Within PBEsol, substitutional Sc on the Ba site in ordered Ba0.5Sr0.5Hf0.5Zr0.5O3 in P2_1, no. 4 (1/4 substitution) is found to have a net spin magnetic moment per cell of 0.923 μ_B and a maximum local spin moment of 0.304 μ_B.